DFT results

Compound & Symmetry & Case & Functional & Remark & Defect formation enthalpy ΔH$_f$ [eV] \\
\hline
ordered Ge$_{0.125}$Si$_{0.875}$ & R3m & neutral Si$_{Ge}$ (site 1 of 2), supercell size: 48 atoms, chemical potential limit: Ge-rich & r²SCAN+SOC & doubtful: it includes the strain energy of another functional's geometry & -0.1 \\
L12 ZrAl3 & Pm-3m & neutral Zr-on-Al antisite, 32-atom cell, Al-rich & N12 & - & 2.6 \\
Ti4Ir3 & P-1 & neutral Ti vacancy (site 5 of 5), 28-atom cell, Ti-rich & PET-OMat-S (machine-learned potential) & - & 2.4 \\
Re3S4SnTe4 & R3m, rhombohedral & neutral S vacancy (next to 2 Re), supercell size: 24 atoms, reference: pure elements & HSE06 & doubtful: it includes the strain energy of another functional's geometry & 2.7 \\
Ta4Cu3 & P6/mmm & neutral Ta vacancy (14-fold site), 28-atom cell, Cu-rich & r²SCAN & - & 2.4 \\
Al$_6$PAs$_3$Sb$_2$ & Pm & neutral Li$_{i}$, 24-atom cell, μ$_i$ = μ$_i$(pure element) & rev-vdW-DF2 & doubtful: it includes the strain energy of another functional's geometry & 0.5 \\
vacancy-ordered double perovskite Rb2ZrCl6 & Fm-3m & neutral H interstitial, 36-atom cell, from the pure elements & r²SCAN & - & 2.5 \\
SnPb$_3$SSe$_3$ & Amm2 & neutral S$_{Sn}$, 32-atom cell, μ$_i$ = μ$_i$(pure element) & vdW-DF-C09 & doubtful: it includes the strain energy of another functional's geometry & 2.4 \\